{"compound": "clean TiN(100) surface", "system": "reaction Mo(PhEt)2 → Mo(PhEt)* + PhEt* (Mo(PhEt)2 = bis(ethylbenzene)molybdenum) at a full inhibitor layer of 3-hexyne (bound by hexyne → C6H9* + ½ H2; 2.8 per nm²), less one molecule per cell,, simulation cell cross-section 1.78 nm²", "method": "optB88-vdW//r2SCAN+rVV10", "remark": "not checked against measurements; a structure isn't fully relaxed; from a constrained structure, not a true saddle; the inhibitors move aside, over an unknown barrier", "transition-state energy (relative to the separated reactants) [eV]": 0.53, "shift of the transition-state energy by the inhibitor (inhibited less uninhibited surface, each at its best site) [eV]": 0.69}
{"compound": "W(110) (clean surface)", "system": "reaction HfCl4 → HfCl3* + Cl* at a full inhibitor layer of diethyl disulfide (bound by Et2S2 → 2 C2H5S*; 2.7 per nm²), less one molecule per cell,, simulation cell cross-section 1.48 nm²", "method": "r2SCAN+rVV10", "remark": "not checked against measurements; the inhibitors move aside, over an unknown barrier; the top may be a constrained point on the way into the layer", "transition-state energy (relative to the separated reactants) [eV]": -0.66, "shift of the transition-state energy by the inhibitor (inhibited less uninhibited surface, each at its best site) [eV]": 2.36}
{"compound": "Mo(110) (clean surface)", "system": "reaction [C2H5S]* + Mo(CO)6 → [C2H5S]Mo(CO)5* + CO at a full inhibitor layer of ethanethiol (bound by EtSH → C2H5S* + ½ H2; 5.9 per nm²), less one molecule per cell,, simulation cell cross-section 1.54 nm²", "method": "optB88-vdW//r2SCAN+rVV10", "remark": "not checked against measurements; from a constrained structure, not a true saddle", "transition-state energy (relative to the separated reactants) [eV]": 0.85, "activation barrier (from the adsorbed state) [eV]": 1.12}
{"compound": "Ru(0001) (clean surface)", "system": "reaction Ru(PhEt)(Et-chd) → Ru(PhEt)* + Et-chd* (Ru(PhEt)(Et-chd) = (1-ethyl-1,4-cyclohexadiene)(ethylbenzene)ruthenium) at a full inhibitor layer of 3-hexyne (bound by hexyne → C6H9* + ½ H2; 3.2 per nm²), simulation cell cross-section 1.57 nm²", "method": "rev-vdW-DF2//r2SCAN+rVV10", "remark": "not checked against measurements; a structure isn't fully relaxed; from a constrained structure, not a true saddle; its electronic state is in doubt; the inhibitors move aside, over an unknown barrier", "transition-state energy (relative to the separated reactants) [eV]": 7.57, "activation barrier (from the adsorbed state) [eV]": 8.24, "shift of the transition-state energy by the inhibitor (inhibited less uninhibited surface, each at its best site) [eV]": 9.23}
{"compound": "amorphous SiOCN with 11% H (modelled as Si40O40N18C10H14)", "system": "reaction Si-O + H2 → Si-H + H-O of one molecule with one Si-O bond, at one 1.66 Å bond picked for a low product, with the attacked Si bonded to 2 O, 1 N and 1 C, and the leaving O to 2 Si at an angle of 172° to the bond", "method": "PBE0-D3(BJ) on r2SCAN+rVV10 geometries", "remark": "barely checked against measurements; the glass is a bond-switching model; probably about 0.2 eV too low, to judge by coupled cluster on molecules", "transition-state energy (relative to the free gas and the empty glass) [eV]": 2.10, "activation barrier (from the molecule's lowest state beside the bond) [eV]": 2.09}
{"compound": "amorphous Al2O3 with 7.2 OH/nm²", "system": "reaction [C5H5N]* + Mo(CO)6 → [C5H5N]Mo(CO)5* + CO at a full inhibitor layer of pyridine (bound by pyridine → pyridine*; 0.9 per nm²), simulation cell cross-section 1.11 nm²", "method": "HSE06-D3(BJ)//r2SCAN+rVV10", "remark": "not checked against measurements; from a constrained structure, not a true saddle; one patch of a glass that a learned potential made; the slab has a lower form", "transition-state energy (relative to the separated reactants) [eV]": 1.40, "activation barrier (from the adsorbed state) [eV]": 2.39}
{"compound": "Cu(111) (clean surface)", "system": "reaction HfCl4 → HfCl3* + Cl* at a full inhibitor layer of pyrrole (bound by pyrrole → C4H4N* + ½ H2; 4.0 per nm²), less one molecule per cell,, simulation cell cross-section 1.48 nm²", "method": "optB88-vdW//r2SCAN+rVV10", "remark": "not checked against measurements; an unconfirmed saddle; the inhibitors move aside, over an unknown barrier", "transition-state energy (relative to the separated reactants) [eV]": -0.70, "activation barrier (from the adsorbed state) [eV]": 1.11, "shift of the transition-state energy by the inhibitor (inhibited less uninhibited surface, each at its best site) [eV]": 0.00}
{"compound": "bare Pt(111)", "system": "reaction Mo(C6H6)2 → C12H11Mo* + H* (by C-H scission), 1.07 nm² cell", "method": "optB88-vdW//r2SCAN+rVV10", "remark": "r2SCAN+rVV10 missed its lab check on barriers; crowded by its periodic images; its electronic state is in doubt", "transition-state energy (relative to the separated reactants) [eV]": -1.45}
{"compound": "amorphous InGaZnO4 with 6.9 OH/nm²", "system": "reaction O-H* + HfCl4 → O-HfCl3* + HCl at a full inhibitor layer of (dimethylamino)trimethylsilane (bound by SiMe3(NMe2) + H* → SiC3H9* + C2H7N; 3.4 per nm²), simulation cell cross-section 1.16 nm²", "method": "r2SCAN+rVV10", "remark": "not checked against measurements; from a constrained structure, not a true saddle; one patch of a glass that a learned potential made; the slab has a lower form; the true top may be higher", "transition-state energy (relative to the separated reactants) [eV]": 1.23, "activation barrier (from the adsorbed state) [eV]": 1.61, "shift of the transition-state energy by the inhibitor (inhibited less uninhibited surface, each at its best site) [eV]": 3.05}
{"compound": "amorphous Si3N4, surface groups: 4.3 NH2/nm² + 4.3 NH/nm²", "system": "reaction [C5H7O2]* + HfCp(OMe)3 → OMe* + [C5H7O2]Hf(C5H5)(OMe)2 (HfCp(OMe)3 = (cyclopentadienyl)trimethoxohafnium) at a full inhibitor layer of acetylacetone (enol) (bound by Hacac + NH2* → C5H7O2* + NH3; 3.4 per nm²), less one molecule per cell,, simulation cell cross-section 1.16 nm²", "method": "ωB97M-V//r2SCAN+rVV10", "remark": "not checked against measurements; an unconfirmed saddle; its edge-sharing tetrahedra may be unusually reactive; one patch of a glass that a learned potential made; the slab has a lower form", "transition-state energy (relative to the separated reactants) [eV]": 1.77, "activation barrier (from the adsorbed state) [eV]": 2.61}
{"compound": "HfSiO4 in the amorphous state", "system": "reaction Si-O + H2O → Si-OH + H-O of one molecule with one Si-O bond, one scissile bond (1.65 Å, chosen for a low TS), attacked Si center bound to 4 O, leaving-group O to 1 Si and 2 Hf at 102° and 127° to the scissile bond", "method": "r2SCAN+rVV10", "remark": "barely checked against measurements; a learned potential made the glass; other bonds change too; probably about 0.2 eV too low, to judge by coupled cluster on molecules; the search is unsure in glasses with a metal; the highest of 2 saddles; the attacked bond doesn't fully break; a higher saddle may lie on the way", "transition-state energy (relative to the free gas and the empty glass) [eV]": -0.37}
{"compound": "p-OSG (SiCOH) with 2 CH3 per 3 Si (cell composition Si27C18O45H54)", "system": "reaction Si-CH3 + HCl → Si-Cl + CH4 of one molecule with one Si-CH3 bond, at one 1.84 Å bond picked for a low transition state, with the attacked Si bonded to O at 1.62, O at 1.62, O at 1.63 and C at 1.84 Å, and the leaving C to 3 H and 1 Si at angles of 111°, 111° and 112° to the bond", "method": "r2SCAN on r2SCAN+rVV10 geometries", "remark": "barely checked against measurements; the glass is a bond-switching model; probably about 0.2 eV too low, to judge by coupled cluster on molecules", "transition-state energy (relative to the free gas and the empty glass) [eV]": 1.65, "activation barrier (from the molecule's lowest state beside the bond) [eV]": 1.89}